| Compound | Symmetry | Case | Theory | Remark | Surface formation energy [J/m2] |
|---|---|---|---|---|---|
| (010)-oriented Nb3WMo2 surface | #8 | 6.4 Å thin film | optB88-vdW | doubtful: it includes the strain energy of another functional's geometry | 3.23 |
| AgGa2AsSe2 | I-4m2 | (100) surface, 6.0 Å film | MACE-MPA-0 (machine-learned potential) | - | 0.40 |
| (11-20)-oriented CaMgCu2P2 surface | #164 | 7.9 Å thin film | DFT-LDA | doubtful: it includes the strain energy of another functional's geometry | 1.06 |
| (10-10)-oriented TiRuP surface | #189 | 10.7 Å thin film | r2SCAN meta-GGA | - | 2.50 |
| (001)-oriented Pb3S2Br2 surface | #12 | 7.6 Å thin film | MS-PBEl | doubtful: it includes the strain energy of another functional's geometry | 0.03 |
| (11-20)-oriented CaAuAs surface | #187 | 15.2 Å thin film | rev-vdW-DF2 | doubtful: it includes the strain energy of another functional's geometry | 0.91 |
| (10-11)-oriented YFe6Si6 surface | #191 | 3.7 Å thin film | DFT (PBEsol) | - | 2.36 |
| (11-20)-oriented TaSi2C3 surface | #156 | 4.2 Å thin film | DFT (PBEsol) | - | 1.39 |